{"compound": "wulfenite (PbMoO₄)", "space_group": "#88", "method": "rev-vdW-DF2", "bulk elastic modulus [GPa]": 72, "measured": "bulk modulus 70.8 GPa (wulfenite, single crystal, 298 K, adiabatic)"}